Simulation summary

Q: What does LAK on r2SCAN geometries give for rutile GeO2 (P42/mnm) with F on 3.12% of the O sites (2.2×10²¹ cm⁻³) (periodic array of neutral dopants, at the undoped r2SCAN lattice, no spin-orbit coupling) (remark: not checked against measurements)?
A: The E_F − E_C is 1.517 eV.

Q: What does TASK on r2SCAN geometries give for F-43m GaP with [Si_Ga] = 1.5×10²¹ cm⁻³ (6.25% of Ga sites) (periodic array of neutral dopants, at the undoped r2SCAN lattice, no spin-orbit coupling) (remark: not checked against measurements; the sampled k-points may miss some valleys)?
A: The E_F − E_C is 0.297 eV.